crystal & symmetry & system & method & remark & result \\
\hline
Cu$_{2}$Ge$_{4}$MoTi & P4mm & - & r²SCAN & - & density 7.979 g/cm³; mean distance to the nearest neighbour 2.540 Å; lattice constant a 3.640 Å; lattice constant c 8.820 Å; mean distance from the Mo site to its 12 nearest neighbours 2.823 Å \\
AlN$_{6}$Sc$_{2}$Y$_{3}$ & P4/mmm & - & PET-MAD-S 1.6 (machine-learned potential) & - & bulk modulus 163 GPa \\
Ge$_{3}$Sn & P3m1 & uniaxial [11-20] strain of -2% & r²SCAN & - & volume 25.5 Å³/atom \\
Pb$_{5}$Si$_{2}$Sn & I-4 & - & PET-OMat-S (machine-learned potential) & - & formation energy 0.35 eV/atom \\
LiMgRbSe$_{2}$ & I-4m2 & - & GGA-PBEsol & - & static dielectric constant 9.6 \\
CaCu$_{2}$Sr$_{3}$ & P4/mmm & - & SevenNet-0 (machine-learned potential) & - & formation energy 0.01 eV/atom \\
AuLiNb & Cmme & - & r2SCAN+SOC & doubtful: it includes the strain energy of another functional's geometry & formation energy -0.26 eV/atom \\
Br$_{6}$Cs$_{2}$InSc & R-3 & - & r²SCAN & - & volume 38.2 Å³/atom \\
AlIn3O4 & Amm2 & - & r²SCAN & - & electron effective mass 0.22 m_e \\
Hf$_{2}$RhZr & P4/mmm & uniaxial [110] strain of -1.6% & HSE & - & density of states within about 0.2 eV of the Fermi level 0.691 states/eV per atom; mean Fermi velocity 4.187 10⁵ m/s; energy relative to the unstrained cell 2.578 meV/atom; uniaxial stress, positive in tension -2.484 GPa \\
Ru$_{5}$Si$_{4}$Ta & P4/mmm & - & HSE & - & formation energy -0.79 eV/atom \\
GaIn$_{3}$Pd$_{6}$Ti$_{2}$ & Cmmm & - & HSE12s & - & volume 16.3 Å³/atom \\